Calculated properties

formula & space group & case & functional & remark & result \\
\hline
Ca4SeTe3 & Cmmm & - & PBEsol & - & hole eff. mass (directional harmonic avg.) 0.331 m_0; polycrystalline shear modulus in the Voigt-Reuss-Hill approximation 27.34 GPa; E$_{VRH}$ 67.65 GPa; ν$_H$ 0.237; aggregate compressional wave velocity V$_P$ 4.269 km s⁻¹ \\
Cu$_3$Pt$_2$ & R-3m & - & r2SCAN & - & unit cell dimension a 2.692 Å; c-axis length 31.68 Å; calculated density 14.55 g/cm^3; mean NN distance 2.586 Å; minimum first-shell distance around Pt 2.651 Å; distance from platinum to the furthest atom in its first coordination sphere 2.692 Å \\
CaPtAs & P-6m2 & on the lattice of LaPtAs & PBEsol & - & (ρλ)_ab 12.90 10⁻¹⁶ Ω m²; bulk resistivity × MFP, c direction 18.86 10⁻¹⁶ Ω m² \\
C$_2$N$_4$NbZr$_5$ & Amm2 & - & r2SCAN & - & mean atomic volume 13.3 Å^3/atom \\
ordered W$_{0.5}$Mo$_{0.5}$Si$_{0.5}$Ge$_{1.5}$ & Amm2 & - & r2SCAN & - & mean atomic volume 14.6 Å^3/atom \\
AgAuIn & F-43m & - & BEEF-vdW & without LO-TO splitting & highest-frequency Γ mode without LO–TO splitting 115 cm^-1 \\
AsCsMg & P4/nmm & - & r2SCAN & doubtful & hole eff. mass (directional harmonic avg.) 0.748 m_0 \\
AuCaSbSr & F-43m & uniaxially strained by +0.75% along [100] & PET-OMAD-S (machine-learned potential) & - & mean atomic volume 27.3 Å^3/atom \\
Cd$_3$Mg$_3$S$_2$Se$_4$ & P3m1 & - & r2SCAN & - & theoretical energy gap 1.81 eV \\
AgAl$_4$Si & R-3m & - & r2SCAN & - & ab-plane electron-phonon resistivity at 300 K 13.64 micro-ohm cm; c-axis electron-phonon resistivity at 300 K 43.67 micro-ohm cm; electron-phonon mass enhancement parameter λ 0.581; electron mean free path at 300 K 8.656 nm \\
Ag$_2$C$_3$CuN$_3$S$_3$ & Cm & +3.6% biaxial strain in (001), no Poisson relaxation & r2SCAN & - & theoretical minimum direct energy gap 2.591 eV \\
WMoRu5Ir & Amm2 & - & PBEsol & without LO-TO splitting & highest-frequency Γ mode without LO–TO splitting 241 cm^-1 \\
ordered NaAuBaTe$_{1.5}$Se$_{0.5}$ & P1 & - & PBEsol & - & electron band mass 0.46 m_0 \\
TaNb2MoP4 & Pmm2 & - & OFR2 & - & ΔH$_f$ -0.93 eV/atom \\
Al$_4$Ir$_5$Li & P4/mmm & - & LAK & - & N(E) within ~0.2 eV of E$_F$ 0.239 states/eV per atom \\
Ni2Se & Cmcm & - & rVV10 & without LO-TO splitting & highest-frequency Γ mode without LO–TO splitting 279 cm^-1 \\